Calculated properties

When Rh on the Mo site in wolframite-type ZnMoO4 (on 1 of 4 sublattice sites) is calculated with RS-DDH, the computed maximum bandgap in the neighbourhood of the Fermi energy is 2.014 eV, the computed ε(lowest unoccupied) − ε(highest occupied) is 2.014 eV, the total magnetic moment per cell is 3 μ_B and the largest on-site spin moment is 1.266 μ_B. Experimentally, undoped ZnMoO4 (wolframite, P2/c) has a band gap of 3.22 eV.